DFT results

CuSn2Sb3 (Cc) by r²SCAN+rVV10 -> DOS at the Fermi level (SOC included) 0.06 per eV per atom
Hf2Cu3 (I4/mmm) by r²SCAN -> DOS at the Fermi level (SOC included) 0.51 per eV per atom, cohesion energy calculated with SO coupling 4.87 eV atom⁻¹
Ba₃Ag₄Bi₄ (Immm, #71) by r²SCAN+rVV10 -> DOS at the Fermi level (SOC included) 0.17 per eV per atom
Sc2PdSn2 (C2/m) by r²SCAN -> DOS at the Fermi level (SOC included) 0.61 per eV per atom
AgInSn (P1, #1) by r²SCAN -> DOS at the Fermi level (SOC included) 0.33 per eV per atom
CaPd₆Bi₆ (Immm, #71) by r²SCAN -> DOS at the Fermi level (SOC included) 0.47 per eV per atom
MnAu₂Zn₂ (C2/m, #12) by r²SCAN -> DOS at the Fermi level (SOC included) 0.23 per eV per atom
TlAc₃Se₂ (Immm, #71) by r²SCAN+rVV10 -> DOS at the Fermi level (SOC included) 0.28 per eV per atom
V5W11 (P4/mmm) by r²SCAN -> DOS at the Fermi level (SOC included) 0.41 per eV per atom, cohesion energy calculated with SO coupling 6.75 eV atom⁻¹
TaWB₂ (Amm2, #38) by r²SCAN -> DOS at the Fermi level (SOC included) 0.33 per eV per atom, cohesion energy calculated with SO coupling 7.51 eV atom⁻¹
DyMn₆Sn₆ (P6/mmm, #191) by r²SCAN (remark: 4f levels left out) -> DOS at the Fermi level (SOC included) 0.53 per eV per atom
Ag₄Au₂Ga (Cmmm, #65) by r²SCAN -> DOS at the Fermi level (SOC included) 0.27 per eV per atom
Y₂RhIr (P4/mmm, #123) by r²SCAN -> DOS at the Fermi level (SOC included) 0.31 per eV per atom, cohesion energy calculated with SO coupling 5.81 eV atom⁻¹
Pd₈Pt₃Au (P1̄, #2) by r²SCAN -> DOS at the Fermi level (SOC included) 1.56 per eV per atom
LaAuGe (P-6m2) by r²SCAN -> DOS at the Fermi level (SOC included) 0.61 per eV per atom
La₆Ir₃Ag (P2₁/m, #11) by r²SCAN -> DOS at the Fermi level (SOC included) 0.66 per eV per atom
LaFeSn (P4/nmm) by r²SCAN -> DOS at the Fermi level (SOC included) 0.52 per eV per atom
BaPtGe2Si (I4mm) by r²SCAN -> DOS at the Fermi level (SOC included) 0.32 per eV per atom
Zr₅TiAu₂ (P4̄m2, #115) by r²SCAN -> DOS at the Fermi level (SOC included) 0.84 per eV per atom
Ca₂Ru₃Ir₂B₄ (Fmmm, #69) by r²SCAN -> DOS at the Fermi level (SOC included) 0.55 per eV per atom, cohesion energy calculated with SO coupling 5.93 eV atom⁻¹
Sr2IrZn3Ge4 (P-4m2) by r²SCAN -> DOS at the Fermi level (SOC included) 0.44 per eV per atom
NbW7 (P4/mmm) by r²SCAN -> DOS at the Fermi level (SOC included) 0.32 per eV per atom, cohesion energy calculated with SO coupling 7.48 eV atom⁻¹
Ca₅In₄Sn (P4/mmm, #123) by r²SCAN -> DOS at the Fermi level (SOC included) 0.42 per eV per atom
PtSi₄P₄ (P1, #1) by r²SCAN -> DOS at the Fermi level (SOC included) 0.008 per eV per atom, cohesion energy calculated with SO coupling 4.43 eV atom⁻¹
Ca2AgSn2 (P4/mbm) by r²SCAN -> DOS at the Fermi level (SOC included) 0.34 per eV per atom
Cu₄MnTe₄ (I4̄2m, #121) by r²SCAN -> DOS at the Fermi level (SOC included) 0.47 per eV per atom
Li4PdNp3S8 (C2/m) by r²SCAN -> DOS at the Fermi level (SOC included) 0.43 per eV per atom
TmPtSi (Pnma, #62) by r²SCAN -> DOS at the Fermi level (SOC included) 0.38 per eV per atom
Ti₃Sn (Pm3̄n, #223) by r²SCAN -> DOS at the Fermi level (SOC included) 0.61 per eV per atom
YbAuZn (Pnma) by r²SCAN -> DOS at the Fermi level (SOC included) 1.20 per eV per atom
Eu₂Au₆Al₃ (R3̄c, #167) by r²SCAN -> DOS at the Fermi level (SOC included) 0.71 per eV per atom
CaBiRh2O6 (R3) by r²SCAN -> DOS at the Fermi level (SOC included) 0.46 per eV per atom